r²SCAN+SOC gives the (110) PtAg3Zn4 surface in P4/mmm (10.2 Å film) a work function of 4.61 eV.

HSE06 predicts that the (111) Ni6In2N surface in Fm-3m (13.0 Å film) has a work function of 4.89 eV.

r²SCAN gives the (001) Zr2CoSi2 surface in C2/m (8.2 Å film) a work function of 3.30 eV.

HSE06 gives the (001) Mn2Zn5 surface in C2/c (10.2 Å film) (remark: not the ground state) a work function of 3.74 eV.

HSE06 predicts that the (100) surface of D022 TaNi3 in I4/mmm (3.6 Å film) has a work function of 4.49 eV.

HSE06 predicts that the (100) Ba2Sr8Mg surface in C2/m (8.3 Å film) has a work function of 2.41 eV.

r²SCAN gives a (110)-cut slab of TiNbO4 (about 7 Å thick ({100} on the underlying tetragonal axes), with Se for the outermost O) a work function of 5.33 eV.

r²SCAN+D3(BJ)-ATM+SOC predicts that the (110) surface of TaRh2Ga in P4/mmm (8.1 Å film) has a work function of 4.59 eV.

HSE06 predicts that the (110) La8Zn surface in I4/mmm (15.1 Å film) has a work function of 2.86 eV.

r²SCAN+D3(BJ) gives the (100) surface of GeSiC in I-4m2 (10.0 Å film) (remark: doubtful) a work function of 4.57 eV.

r²SCAN predicts that a two-dimensional structure of Hf2VTe6 in C2/m (2 layers) has a work function of 5.31 eV.

GGA-PBEsol predicts that the (100) SrPtAgGa2 surface in P4/nmm (8.8 Å film) has a work function of 3.66 eV.

GGA-PBEsol gives the (100) Zr3FeCu surface in C2/m (15.7 Å film) a work function of 3.00 eV.

r²SCAN gives the (100) YCo2AlC surface in Cmcm (3.8 Å film) a work function of 3.93 eV.

GGA-PBEsol gives the (110) WPd3Cu2 surface in P4/mmm (5.9 Å film) a work function of 4.91 eV.

r²SCAN predicts that the (001) surface of EuPtGe in P213 (9.7 Å film) has a work function of 3.64 eV.

vdW-DF3-opt1 gives the (10-10) LaPd2Ga surface in P63/mmc (3.8 Å film) a work function of 3.44 eV.

vdW-DF-cx predicts that As replacing S in a sheet of TaS2 (tantalum disulphide) (12.5% As) (remark: doubtful: the cells may differ in a second way, such as a distortion that only some of them made, so their differences needn't come from the stated change) has a work function of 5.98 eV.

r²SCAN+rVV10 gives the (100) ScNbSi surface in P4/nmm (3.8 Å film) a work function of 3.41 eV.

HSE06 predicts that the (100) SrIr2In2 surface in P4/nmm (6.7 Å film) has a work function of 3.64 eV.

GGA-PBEsol gives the (11-20) Sn2Si7C surface in R3m (7.7 Å film) a work function of 4.50 eV.

GGA-PBEsol predicts that the (10-11) Hf10Ga6N surface in P-31m (8.7 Å film) has a work function of 3.65 eV.

LDA gives the (001) HfFe4Ge6 surface in I-42m (4.3 Å film) a work function of 4.58 eV.

r²SCAN+SOC gives the (100) Sn3Sb2As surface in I4/mmm (8.5 Å film) a work function of 4.87 eV.

HSE06 predicts that a (110)-cut slab of Ta5Nb4Pt (about 9 Å thick ({110} on the underlying cubic axes), with Hf for the outermost Nb) has a work function of 4.59 eV.

HSE06 predicts that the (001) surface of Pd5Se2 in C2/c (13.6 Å film) has a work function of 5.12 eV.

r²SCAN predicts that the (010) surface of Ti5TaCo6 in Cmmm (12.5 Å film) (remark: doubtful) has a work function of 4.17 eV.

HSE06 gives the (10-10) Sc6Zr2Ag surface in P-62m (14.6 Å film) a work function of 3.58 eV.

r²SCAN predicts that the (100) Ni2CuIn surface in I4/mmm (7.7 Å film) has a work function of 4.49 eV.

r²SCAN predicts that the (11-20) surface of Hf3TiBi2P2 in P3m1 (3.8 Å film) has a work function of 4.45 eV.

r²SCAN predicts that a (010)-cut slab of Co2Ni3As2 (about 11 Å thick (on the ordered crystal's own axes), with Fe for the outermost Co) (remark: doubtful) has a work function of 4.01 eV.

HSE06 gives the (100) Ti4Nb4Zn surface in I4/mmm (9.4 Å film) a work function of 3.56 eV.